| Compound | Space group | Theory | Mean hole mass [mₑ] |
|---|---|---|---|
| F5I | I4mm | r2SCAN, averaged at 300 K | 6.11 |
| BiCdO2Cl | P21/m | r2SCAN+rVV10, averaged at 300 K | 1.94 |
| lead yttrium copper sulfide PbYCuS3 | Pnma | r2SCAN+rVV10, averaged at 300 K | 1.84 |
| HgAl2O(BO3)2 | R32 | r2SCAN+rVV10, averaged at 300 K | 4.68 |
| calcium tin oxide CaSnO3 | R3c | r2SCAN+rVV10, averaged at 300 K | 2.46 |
| sodium tin chloride Na2SnCl6 | P-31m | r2SCAN+rVV10, averaged at 300 K | 8.49 |
| Br2ClFHg2 | Cm | r2SCAN+rVV10, averaged at 300 K | 2.50 |
| F6ITl | R-3 | r2SCAN, averaged at 300 K | 1.79 |
| MgGa2GeO6 | R3 | r2SCAN+rVV10, averaged at 300 K | 2.65 |
| PbSnO3 | R-3 | r2SCAN+rVV10, averaged at 300 K | 1.33 |
| cesium sodium thallium fluoride Cs2NaTlF6 | Fm-3m | r2SCAN, averaged at 300 K | 17.31 |
| lead indium fluoride PbInF7 | P21 | r2SCAN+rVV10, averaged at 300 K | 12.42 |
| HKSSi | P21/m | r2SCAN+rVV10, averaged at 300 K | 0.72 |
| Cu2PbS4Si | Pmn21 | r2SCAN+rVV10, averaged at 300 K | 0.98 |
| Cl6K2Si | Fm-3m | r2SCAN+rVV10, averaged at 300 K | 1.82 |
| BiCl2I | C2/m | r2SCAN, averaged at 300 K | 1.35 |